GaAl₂As₃ in P6₃mc, (101̄0) face, 10.4 Å thin film by hybrid DFT (HSE06) -> mean distance to the nearest neighbour 2.419 Å, distance between the film's outermost nuclei 8.621 Å, shortest distance between two atoms 2.351 Å
ecandrewsite (ZnTiO₃), substitutional vanadium impurity at the zinc site, 1-in-14 replacement by DFT (r2SCAN) -> theoretical widest gap near the Fermi level 2.686 eV, theoretical gap between filled and empty levels 0.734 eV [experimental value: undoped ZnTiO3 (R-3): band gap 3.1 eV]